{"compound": "gas-phase dissociation SiMeCl⁺ → SiCl⁺ + CH3", "method": "ωB97M-V//ωB97X-D3(BJ)", "remark": "not checked against measurements", "dissociation energy at 0 K [eV]": 1.75}